LAK on r2SCAN geometries gives an In atom (bonded to 5 O; 3.74 Å from the defect) at an O vacancy holding one H (charge +1; as H on metal; the missing O was bonded to 1 Ga and 3 Zn; nearest metals Ga at 1.8 Å, Zn at 1.9 Å, Zn at 2.9 Å, Zn at 3.1 Å and Ga at 3.3 Å) in a-InGaZnO₄ cooled at a rate of 3 × 10¹² K/s (remark: such values missed their lab check, which had only other elements; a learned potential made the glass; includes a lasting rearrangement of the glass) a ¹¹⁵In NMR quadrupolar coupling parameter C_Q of 230 MHz.